Crystal  Space group  Case  Theory  Remark  Result  experiment
rhombohedral LaAlO3  -  point defect Ca_La, substituted fraction x = 1/8  r2SCAN meta-GGA  -  lattice constant a 5.354 angstrom; c-axis lattice parameter 13.09 angstrom; doped-site bond distance d_avg, averaged over the 12 nearest neighbours 2.689 angstrom; change in average atomic volume -0.692 %  -
zinc-blende BePo  F-43m  (110) surface, 8.2 Å film  HISS+SOC  -  ionization energy 4.86 eV  -
Sc6ZnTe2  P-62m, No. 189  point defect Hf_Sc (12-fold site), substituted fraction x = 1/18  r²SCAN+SOC  doubtful: it includes the strain energy of another functional's geometry  substitution energy E_sub 0.34 eV  -
Hf2TiO6(001) surface  P42/mnm, No. 136  18.7 Å thick film  DFT-LDA  -  theoretical minimum direct band gap 2.680 eV  -
Pb3Cd3S5Se  P1, No. 1  point defect Cd_Pb^× (site 2 of 3), 24-site supercell  HSE06 hybrid DFT  -  theoretical largest energy gap near the Fermi level 1.662 eV; theoretical HOMO-LUMO gap 1.662 eV  -
CdHg2Zn2Se5(010) surface  Imm2, No. 44  4.2 Å thick film  DFT (PBEsol)  -  electron affinity (EA) 3.97 eV  -
AgAl3As2Te2  P-4m2, No. 115  point defect Zn_Ag, substituted fraction x = 1/4  r2SCAN meta-GGA  -  lattice constant a 4.174 angstrom; c-axis lattice parameter 12.12 angstrom; doped-site bond distance d_avg, averaged over the 4 nearest neighbours 2.661 angstrom; change in average atomic volume -0.796 %  -
NiAl2O4  I41/amd  Au substituting for Al, 1 in 8  PBEsol+DMFT  -  maximum PM-phase persistent d-shell moment 1.914 μB; maximum instantaneous local moment of a d shell 1.941 μB  -
CdO(0001) surface  P63/mmc, No. 194  7.1 Å thick film  WC  -  theoretical band gap 0.40 eV  bulk CdO (phase not stated): band gap 0.84 eV (indirect)
Sb2SSeI2  Pm  sheet, 1 layer  rVV10  -  hole conductivity effective mass (directional harmonic mean) 0.839 m₀  -
Ca5InSi2  Fmmm, No. 69  point defect In_Si^×, 32-atom supercell, referenced to the pure elements  DFT (PBEsol)  -  formation enthalpy 0.64 eV  -
TiNbSi(10-10) surface  P-62m, No. 189  11.7 Å thick film  HSE06 hybrid DFT  -  theoretical band gap 0.00 eV  -
HfMn4Al  F-43m, No. 216  -  TM  -  DOS near EF (about ±0.4 eV) 1.103 states/eV per atom; spin polarization near the Fermi level 34.02 %; largest atomic spin magnetic moment 0.605 μB  -
V3W3N4  P4mm  (110) surface, 8.2 Å film  DFT (PBEsol)  -  surface energy γ 1.81 J/m²  -
Ni2MnFe  P4/mmm  -  DFT (PBEsol)  -  magnetic moment per atom 1.32 μ_B/atom  -
Cd2Hg2SeTe3  Pmm2, No. 25  point defect As_Te (site 1 of 2), substituted fraction x = 1/12  r2SCAN meta-GGA  -  lattice constant a 4.539 angstrom; b-axis lattice constant 9.099 angstrom; c-axis lattice parameter 6.424 angstrom; doped-site bond distance d_avg, averaged over the 4 nearest neighbours 2.576 angstrom; change in average atomic volume -1.633 %  -
CaAu4Cd2(100) surface  I4/mmm, No. 139  3.5 Å thick film  HSE12  -  work function 4.78 eV  -
La5YIn6  C2/m  -  DFT-LDA  -  DOS near EF (about ±0.4 eV) 0.786 states/eV per atom  -
Ir2CoZn(100) surface  I-4m2, No. 119  3.7 Å thick film  HSE06 hybrid DFT  -  magnetic moment per atom 0.30 μ_B/atom  -
Ba2CoNaN  P4/mmm, No. 123  -  r2SCAN meta-GGA  -  lattice constant a 5.942 angstrom; c-axis lattice parameter 3.565 angstrom; volumetric mass density 4.889 g/cm^3; average nearest-neighbor distance ⟨dNN⟩ 2.594 angstrom; mean interatomic distance between barium and its 2 nearest neighbouring atoms 2.971 angstrom  -
BaAsF  C2/m, No. 12  -  r2SCAN meta-GGA  -  DOS near EF (about ±0.2 eV) 0.101 states/eV per atom  -
In8P3As5  P3m1, No. 156  point defect Hg_In (site 3 of 8), substituted fraction x = 1/24  DFT (PBEsol)  -  substitution energy E_sub 1.09 eV  -
γ-Ti3O5  -  point defect Ru_Ti (site 2 of 2), substituted fraction x = 1/12  PET-OMat-S (machine-learned potential)  -  substitution energy E_sub 4.85 eV  -
FeSO4  Pmn21, No. 31  -  LDA+U  not the ground state  largest atomic spin magnetic moment 3.801 μB  FeSO4 (CrVO4 type, Cmcm): ordered moment 4.1 μB (for Fe)